The (010) surface of Au3In2Sb (space group Cmcm) (7.4 Å film) was studied in DFT (r2SCAN), where its surface energy equals 0.67 J/m^2.
Within DFT (r2SCAN), Pt_Ag (10-fold site) in AgSrO2 (space group C2/m) (1 in 6) is found to have a unit-cell parameter a of 7.249 Å, a lattice parameter b of 9.506 Å, a lattice parameter c of 3.592 Å, a mean distance between the dopant and its 2 nearest neighbours of 1.964 Å and a ΔV_atom/V_atom of 0.406 %.
A neutral As interstitial in Ga6AlAsSb6 (space group R3m) (42-atom cell, from the pure elements) was studied in DFT (r2SCAN), where its energy of formation equals 2.51 eV.
A neutral W-on-Mo antisite in Zr2WMo3 (space group R-3m) (24-atom cell) was studied in DFT (r2SCAN), where its average displacement of first-nearest-neighbor atoms away from the defect site equals 0.004 Å and its maximum host-atom displacement Δr_max equals 0.007 Å.
Within DFT-LDA, the (100) surface of AlHf2Si2 (space group Immm) (7.7 Å film) is found to have an E_vac − EF of 4.50 eV.
Within DFT (PBEsol), the (10-10) surface of Zr3Ti3SiAs2 (space group P-62m) (12.0 Å film) is found to have an average DOS within approximately ±0.2 eV of the Fermi level of 0.885 states/eV per atom.
Cr_i⁰ in CrMnCsF6 (space group P312) (27-atom cell) was studied in PBEsol+DMFT, where its maximum long-time d-shell magnetic moment in the paramagnetic phase equals 4.910 μB and its largest instantaneous d-shell moment m_inst equals 4.919 μB.
Li_V (site 1 of 3) in V5S8 (space group C2/m) (1 in 10) was studied in optPBE-vdW (remark: doubtful: it includes the strain energy of another functional's geometry), where its energy of substitution equals 0.00 eV.
V_Ti⁰ in Cr4TaTi (space group F-43m) (24-atom cell) was studied in DFT (PBEsol), where its average DOS within approximately ±0.4 eV of the Fermi level equals 0.798 states/eV per atom.
The (001) surface of BiZr2Sc (space group Cmcm) (8.5 Å film) was studied in hybrid DFT (HSE06), where its E_vac − EF equals 3.66 eV.
Within SCAN+rVV10, the (010) surface of Ti2V2O7 (space group P-1) (15.0 Å film) is found to have an electron affinity (EA) of 5.08 eV.
The (110) surface of Fe2CoPd3 (space group P4/mmm) (3.7 Å film) was studied in DFT (PBEsol), where its surface energy equals 2.10 J/m^2.
The (100) surface of BaTeSe (space group Imm2) (8.7 Å film) was studied in r2SCAN+SOC, where its average DOS within approximately ±0.2 eV of the Fermi level equals 0.215 states/eV per atom.
Within DFT (PBEsol), ZnHgCdS3 (space group C2) is found to have a direction-averaged hole mass mh (harmonic mean) of 0.652 m0.
Within r2SCAN+D3(BJ), ordered ZrS0.2Se1.8 (space group Cm) is found to have an avg. distance from Zr to its 6 NNs of 2.677 Å.
Within optB88-vdW, the (10-10) surface of Al2W3Ti3 (space group R32) (4.1 Å film) is found to have an average DOS within approximately ±0.2 eV of the Fermi level of 0.985 states/eV per atom.